DFT (LDA) predicts that In6NSbP2As2 (space group Cm, no. 8) (remark: doubtful: it includes the strain energy of another functional's geometry) has an E_f of -0.1 eV atom⁻¹.

optB88-vdW predicts that the Zr2AuAg (100) surface (space group I4/mmm, no. 139) (film thickness 10.6 Å) has a density of states within about 0.2 eV of the Fermi energy of 1.287 states/eV per atom.

BLYP gives Ta3Sn (space group Pm-3n) a density of states within about 0.4 eV of the Fermi energy of 1.023 states/eV per atom.

DFT (r2SCAN) gives neutral antisite Mo on the S sublattice (Mo(S)) (site 4 of 8) in ZrNb2MoS8 (space group P3m1, no. 156) (36-site supercell, all Δμ = 0 relative to the elemental phases) (remark: doubtful: it includes the strain energy of another functional's geometry) an energy of formation of 3.5 eV.

HSE03 gives a substitutional Na impurity at the Ca site (Na(Ca)) in CaCuF5 (space group P-1, no. 2) (substituted fraction x = 1/4) (remark: not the ground state) a highest spin moment of any atom of 1.284 μB.

DFT-PBEsol gives the (001) surface of MgFe4Sn6 (space group I-42m) (9.5 Å film) a work function φ of 4.5 eV.

DFT (r2SCAN) gives a substitutional Cr impurity at the Ti site (Cr(Ti)) in Ag2CuTiS4 (space group I-42m, no. 121) (substituted fraction x = 1/4) an a of 5.398 Å, a c lattice constant of 11.46 Å, an average distance from the impurity site to the 4 nearest atoms of 2.118 Å and a relative change in volume per atom of -1.394 %.

vdW-DF2 gives Co3PtCu3 (space group R3m, no. 160) (remark: doubtful: it includes the strain energy of another functional's geometry) an E_f of 0.2 eV atom⁻¹.

WC gives Ni3Pd3AgBi (space group Amm2) a density of states within about 0.4 eV of the Fermi energy of 1.206 states/eV per atom, a DOS spin polarization near EF of -19.53 % and a highest spin moment of any atom of 0.241 μB.

MACE-MPA-0 (machine-learned potential) gives the (110) surface of Sc3Ru2Co (space group P4/mmm) (8.9 Å film) a surface energy γ of 1.8 J/m2.

OFR2 predicts that a neutral Se interstitial (Se(i)) in Ta2TiPt2Se10 (space group P1, no. 1) (30-atom supercell) has a density of states within about 0.4 eV of the Fermi energy of 0.329 states/eV per atom.

DFT-PBEsol predicts that SrSnS2 (space group Pmn21) has a volume per atom of 25 A^3/atom.

hybrid DFT (HSE06) predicts that the TiPd4 (001) surface (space group I4/m, no. 87) (film thickness 5.8 Å) has a work function φ of 4.3 eV.

MACE-MPA-0 (machine-learned potential) predicts that the HfZrBi (110) surface (space group I4mm, no. 107) (film thickness 13.2 Å) has a surface energy γ of 1.1 J/m2.

DFT (r2SCAN) gives a substitutional Ag impurity at the Cu site (Ag(Cu)) in Ca2AuCu (space group P4/mmm, no. 123) (substituted fraction x = 1/8) an a of 5.050 Å, a c lattice constant of 3.600 Å, an average distance from the impurity site to the 8 nearest atoms of 3.145 Å and a relative change in volume per atom of 0.720 %.

r2SCAN+D3(BJ)-ATM gives the (001) surface of Cu2Al (space group I41/amd) (5.6 Å film) a surface energy γ of 1.9 J/m2.

hybrid DFT (HSE06) predicts that Zn2AlGa3Se8 (space group R-3m, no. 166) has a conduction-band effective mass of 0.21 m₀.

SevenNet-l3i5 (machine-learned potential) gives a substitutional vanadium impurity at the Zn site in Hg2Zn2SeTe3 (space group P-4m2, no. 115) (substituted fraction x = 1/8) a substitution energy of 1.1 eV.

hybrid DFT (HSE06) gives Cu2HfSe2S (space group P2_1/m, no. 11) an energy at which optical absorption first reaches 10 per micrometre of 2.332 eV, an optical reflectivity at a wavelength of 589 nm of 31.68 %, an index of refraction at 589 nm of 3.534, an absorption index k at 589 nm of 0.367, an index of refraction at 193 nm of 2.129 and an absorption index k at 193 nm of 1.445.

SOGGA predicts that Pb4SnSe3TeS (space group Pm, no. 6) (remark: doubtful: the gap is so narrow that the bands may be crossed or inverted) has a computed bandgap of 0.0 eV.

SevenNet-l3i5 (machine-learned potential) predicts that CuSn2GaO4 (space group C2/m, no. 12) has a minimum optical phonon frequency ω_min at the Γ point (imaginary modes negative) of 80.26 cm⁻¹.

optB88-vdW predicts that a substitutional Se impurity at the Te site (Se(Te)) (site 6 of 7) in CdHg6Te7 (space group Cm, no. 8) (substituted fraction x = 1/21) (remark: doubtful: it includes the strain energy of another functional's geometry) has a substitution energy of -0.1 eV.

SevenNet-0 (machine-learned potential) gives the GeHfO3 (11-20) surface (space group R3m, no. 160) (film thickness 5.8 Å) a surface energy γ of 0.5 J/m2.

r2SCAN+rVV10 predicts that PtB (space group R-3m) has a density of states within about 0.4 eV of the Fermi energy of 0.208 states/eV per atom.